First-principles data

Compound & System & Theory & Remark & Result \\
\hline
clean (-111) face of HfO2 in the monoclinic phase & surface O atom (bonded to 2 Hf, and to Si of the adsorbate; 0.1 Å above the adsorbate-free surface's top heavy atom) beside reacted SiH3Cl (split into SiH3 (on O) and Cl (on Hf)), surface coverage 0.76 nm⁻² & HSE06 ΔSCF on r2SCAN+rVV10 geometries & its lab check passed, but had no case like this; other products may be lower & core-level O 1s binding energy (from the vacuum level of the adsorbate-free surface, calibrated to one measured line) 536.49 eV; core-level O 1s binding-energy shift (relative to the substrate's own line) 1.00 eV \\
α-cristobalite SiO2(101) with 4.9 single silanols per nm² & surface O atom (bonded to H and Si, and to Ta of the adsorbate; donating an H bond to O; 0.2 Å below the adsorbate-free surface's top heavy atom) beside intact adsorbed TaBr5, coverage 0.61 per nm² & r2SCAN ΔSCF on r2SCAN+rVV10 geometries & its lab check passed, but had no case like this & core-level O 1s binding energy (from the vacuum level of the adsorbate-free surface, calibrated to one measured line) 539.09 eV; core-level O 1s binding-energy shift (relative to the substrate's own line) 1.12 eV; initial-state part of the O 1s shift (relative to the substrate's own line) 1.35 eV; final-state (screening) part of the O 1s shift (relative to the substrate's own line) -0.23 eV \\
hydroxylated α-Al2O3(0001) termination with 15.3 μ-OH/nm² & surface O atom (bonded to H and 2 Al, and to Al of the adsorbate; 0.1 Å above the adsorbate-free surface's top heavy atom) beside the adsorbed product of the step O-H* + O-AlEt2* → (O)2AlEt* + C2H6 (earlier: AlEt3 monomer binds at O-H and loses Et as C2H6), surface coverage 0.73 nm⁻² & r2SCAN ΔSCF on r2SCAN+rVV10 geometries & its lab check passed, but had no case like this; the product may have lower forms & core-level O 1s binding energy (from the vacuum level of the adsorbate-free surface, calibrated to one measured line) 537.21 eV; core-level O 1s binding-energy shift (relative to the substrate's own line) 2.97 eV; initial-state part of the O 1s shift (relative to the substrate's own line) 2.20 eV; final-state (screening) part of the O 1s shift (relative to the substrate's own line) 0.77 eV \\